Calculated properties

We ran LDA on InSb2Te (P-3m1, trigonal) and found that its total magnetic moment per atom is 0.0 μB per atom.
When AlSr3O4F (I4/mcm, tetragonal) is calculated with r²SCAN+rVV10, the density is 4.93 g/cm^3, the energy above the convex hull of competing phases is -32 meV/atom and the atomisation energy per atom is 5.84 eV/atom.
When a (11-20)-oriented ordered CdSe0.25S0.75 surface (R3m, rhombohedral) is calculated with r2SCAN, the IP is 6.1 eV.
We ran r2SCAN on TiCr2Po4 (C2/m) (remark: with spin-orbit coupling) and found that its energy above the convex hull of competing phases is 40 meV/atom.